At the DD-PBE0 on HSE06 geometries level, the complex formed by a carbon substitutional and a platinum substitutional in diamond cubic elemental silicon in Fd-3m, No. 227 (charge -1, spin 1/2, about Cs symmetry, nucleus: Si with 4 Si at 2.35 to 2.37 Å, 3.8 Å from the atom with the most spin, mean of 2 alike) shows an atomic spin population (Voronoi partitioning) of 0.037 electrons.
At the DD-PBE0 on HSE06 geometries level, F on O's site next to a vacancy of O in monoclinic HfO2 in P21/c (charge 0, spin 1/2, on the O site with 4 Hf at a mean 2.20 Å and the O site with 3 Hf at a mean 2.08 Å, about C1 symmetry, nucleus: Hf with 6 O at 2.04 to 2.25 Å, 3.29 Å from the atom with the most spin) shows an atomic spin population (Voronoi partitioning) of 0.082 electrons.
According to HSE06 hybrid DFT, the complex formed by substitutional oxygen on the carbon site and substitutional phosphorus on the silicon site in 4H-carborundum (4H polytype, charge +2, spin 1/2, on the hexagonal site of C and the quasi-cubic site of Si, about Cs symmetry, nucleus: Si with 4 C at 1.87 to 1.91 Å, 2.91 Å from the atom with the most spin) has an atomic spin population (Voronoi partitioning) of 0.027 electrons, a l = 0 projected spin population in the atom's PAW sphere of 0.004 electrons, an integrated p spin density inside the atomic PAW sphere of 0.010 electrons and an integrated d spin density inside the atomic PAW sphere of 0.006 electrons.